Calculated properties

r2SCAN run on low-density amorphous InGaZnO4 (4.75 g/cm³), O atom (bonded to 2 In and 1 Ga; 3.14 Å from the defect) at interstitial H (charge -1; as a hydroxyl; nearest metals Zn at 2.5 Å, In at 2.9 Å, Ga at 3.3 Å, Ga at 3.4 Å and Zn at 3.6 Å) (remark: such values missed their lab check; a learned potential made the glass; it may ionize in a larger cell; metals trap two of the electrons, and in HSE06 such forms are almost never as stable as charge +1) finished: ¹⁷O NMR quadrupolar coupling parameter C_Q = 4.83 MHz, asymmetry parameter η of the electric field gradient tensor = 0.15